crystal  symmetry  system  method  result
trigonal GaIn3Se4  P3m1  -1.2% uniaxial strain along [1-100]  PBE+D3(BJ)  E_strain 0.764 meV per atom; axial stress under uniaxial loading (tensile positive) -0.723 GPa
WRe3B8  Imm2  -1.2% biaxial strain in the (001) plane  PET-OMAD-S (machine-learned potential)  E_strain 6.629 meV per atom; mean in-plane stress (negative in compression) -10.03 GPa
2H delafossite silver aluminium oxide  -  +1.5% biaxial strain in the (0001) plane, other dimensions held  PBEsol  E_strain 5.303 meV per atom; mean in-plane stress (negative in compression) 5.398 GPa
rhombohedral W8TiHf3  R3m  +0.8% uniaxial strain along [0001]  PET-OMat-S (machine-learned potential)  E_strain 0.928 meV per atom; axial stress under uniaxial loading (tensile positive) 2.048 GPa